{"compound": "tetragonal Hg2SSe", "space_group": "P-4m2", "system": "on the lattice of Cd2SSe", "method": "PBEsol", "bulk modulus K [GPa]": 67}